Computed values

## Cl_i defect in amorphous In-Ga-Zn oxide, cation ratio In:Ga:Zn = 1:1:4, at a site where it rests at charge -1 as a chloride ion, with Cl bonded to Zn at 2.50 Å, Zn at 2.83 Å, In at 2.84 Å, Fermi level at the conduction band minimum, against ½Cl2
hybrid DFT (HSE06) results
remark: a learned potential made the glass; not checked against measurements; one site in one model
formation energy (charge -1): -1.08 eV

## Co/Si-terminated CoSi$_2$(110) with adsorbed CH$_2$CCH
rev-vdW-DF2 results
remark: this method missed its lab check
formation energy (against CH4(g) and H2(g)): 3.12 eV

## O$_2$ molecule at an interstitial site in amorphous InGaZnO with an In:Ga:Zn ratio of 2:3:1, E$_F$ = E$_{CBM}$, with respect to O$_2$(g), site bordering a void, geometry at charge 0: spin-triplet O$_2$, both O atoms without metal bonds
HISS results
remark: a learned potential made the glass; not checked against measurements, and a related check on crystals missed; without dispersion; one site in one model
formation energy (charge 0): 1.19 eV
formation energy (charge -1): -0.14 eV

## O$_2$ interstitial in amorphous In-Zn oxide with a cation ratio of In:Zn = 1:2, at a site beside a void where it rests at charge 0 as a triplet O2 molecule, with O bonded to Zn at 2.17 Å, Zn at 2.43 Å, and O bonded to no metal, Fermi level at the conduction band minimum, against O2 gas
DD-PBE0 results
remark: a learned potential made the glass; not checked against measurements, and a related check on crystals missed; without dispersion; one site in one model
formation energy (charge 0): 1.29 eV
formation energy (charge -1): 0.02 eV
formation energy (charge -2): -0.36 eV